Task: estimate the r²SCAN result for HfZrCu in I4mm.
Answer: λep⟨(ħω)²⟩ with the r²SCAN functional 79 meV² and logarithmic moment ω_log of the Eliashberg spectral function at the r2SCAN level 11.8 meV

Task: estimate the r²SCAN result for cubic Cu2P in Fm-3m.
Answer: λep⟨(ħω)²⟩ with the r²SCAN functional 178 meV² and Allen–Dynes logarithmic average frequency 19.1 meV

Q: What does r²SCAN give for L11 PtCu in R-3m?
A: The λep⟨(ħω)²⟩ with the r²SCAN functional is 45 meV² and the logarithmic moment ω_log of the Eliashberg spectral function at the r2SCAN level is 15.1 meV.

Task: estimate the r²SCAN result for tetragonal Pd2AgH2 in I4/mmm.
Answer: λep⟨(ħω)²⟩ with the r²SCAN functional 1167 meV² and logarithmic moment ω_log of the Eliashberg spectral function at the r2SCAN level 30.0 meV

Q: What does r²SCAN give for hexagonal Zr5Ge3 in P6_3/mcm?
A: The λep⟨(ħω)²⟩ with the r²SCAN functional is 107 meV² and the Allen–Dynes logarithmic average frequency is 18.0 meV.